Calculated properties

With ωB97M(2)//PBE0-D3(BJ), we obtain for the gas-phase reaction SiCl3CH2CHCH2 → CH2CHCH2Cl + SiCl2 (remark: not checked against measurements) a reaction enthalpy at 298 K of 307.8 kJ/mol.
With ωB97M-V//PBE0-D3(BJ), we obtain for the gas-phase reaction Al(C2H5)2Br → Al(C2H5)(CH2)Br + CH3 (remark: not checked against measurements) a reaction enthalpy at 298 K of 347.6 kJ/mol.
With ωB97M-V//ωB97X-D3(BJ), we obtain for the homogeneous gas-phase reaction of MoO2Br2 with SiH3N(CH3)2 producing MoO2(N(CH3)2)Br with release of SiH3Br (remark: not checked against measurements) a reaction enthalpy at 298 K of -25.4 kJ/mol, a Gibbs energy of reaction at 100 °C and 1 bar of -21.6 kJ/mol, a Gibbs energy of reaction at 200 °C and 1 bar of -20.4 kJ/mol, a Gibbs energy of reaction at 300 °C and 1 bar of -19.2 kJ/mol and a Gibbs energy of reaction at 400 °C and 1 bar of -18.0 kJ/mol.
With ωB97M-V//PBE0-D3(BJ), we obtain for the gas-phase reaction Rh(EtCp)(CO)2 + NH3 → Rh(NH2)(CO)2 + EtCpH (remark: not checked against measurements) a reaction enthalpy at 298 K of 189.7 kJ/mol, a Gibbs energy of reaction at 298 K and 1 bar of 178 kJ/mol, a Gibbs energy of reaction at 500 K and 1 bar of 169 kJ/mol and a Gibbs energy of reaction at 700 K and 1 bar of 159 kJ/mol.
With r2SCAN+rVV10//PBE0-D3(BJ), we obtain for the gas-phase reaction Al(CH3CH(CH2)CH3)2(CH2CHCH2) → Al(CH3CH(CH2)CH3)(CH2CHCH2)(CH3) + CH3CHCH2 (remark: not checked against measurements) a reaction enthalpy at 298 K of 80.1 kJ/mol.
Calculations on the gas-phase reaction GeBr4 + H2O → GeBr3(OH) + HBr with ωB97M(2)//PBE0-D3(BJ) (remark: not checked against measurements) yield a reaction enthalpy at 298 K of 35.3 kJ/mol.
With CCSD(T)//ωB97X-D3(BJ), we obtain for the protonolysis reaction SiCl4(g) + H2O(g) → SiCl3OH(g) + HCl(g) a reaction enthalpy at 298 K of -23.5 kJ/mol.
With r2SCAN-D4//ωB97X-D3(BJ), we obtain for the gas-phase ligand exchange AlH(CH3)2 + Zn(C2H5)2 → Al(C2H5)(CH3)2 + ZnH(C2H5) (remark: not checked against measurements) a reaction enthalpy at 298 K of -19.7 kJ/mol.
Calculations on the gas-phase reaction Cu(acac)2 + NH3 → Cu(NH2)(acac) + Hacac (acac: acetylacetonato) with r2SCAN-D4//PBE0-D3(BJ) (remark: not checked against measurements) yield a reaction enthalpy at 298 K of 100.7 kJ/mol.
Calculations on the gas-phase ligand exchange Mo(CH2CHCH2)Cp(CO)2 + BH3 → MoHCp(CO)2 + BH2CH2CHCH2 with r2SCAN-D4//ωB97X-D3(BJ) (remark: not checked against measurements) yield a reaction enthalpy at 298 K of 126.1 kJ/mol.
With ωB97M(2)//PBE0-D3(BJ), we obtain for the gas-phase reaction W(NEt2)6 → W(NHEt)(NEt2)5 + C2H4 (remark: not checked against measurements) a reaction enthalpy at 298 K of 50.1 kJ/mol.
Calculations on the gas-phase reaction NbCl5 + H2O → NbCl4(OH) + HCl with PBE0-D3(BJ) (remark: not checked against measurements) yield a reaction enthalpy at 298 K of 3.1 kJ/mol and a reaction entropy at 298 K and 1 bar of 10 J/(mol K).
With ωB97M(2)//PBE0-D3(BJ), we obtain for the gas-phase reaction ZrCl4 + HF → ZrFCl3 + HCl (remark: not checked against measurements) a reaction enthalpy at 298 K of -23.4 kJ/mol.
Calculations on the gas-phase ligand-exchange reaction SiF4 + Zn(C2H5)2 → SiF3CH2CH3 + Zn(C2H5)F with PW6B95-D3(BJ)//ωB97X-D3(BJ) (remark: not checked against measurements) yield a reaction enthalpy at 298 K of 8.9 kJ/mol.
Calculations on the gas-phase formation of Mo(SiH3)Cl3 and HCl from MoCl4 and SiH4 by silylation with PBE0-D3(BJ)//ωB97X-D3(BJ) (remark: not checked against measurements) yield a reaction enthalpy at 298 K of 74.1 kJ/mol.
With CCSD(T)//PBE0-D3(BJ), we obtain for the gas-phase reaction Ru2Cl4(CO)6 → Ru2Cl4(CO)5 + CO (remark: the same calculation in ωB97M-V missed its lab check) a reaction enthalpy at 298 K of 39.6 kJ/mol.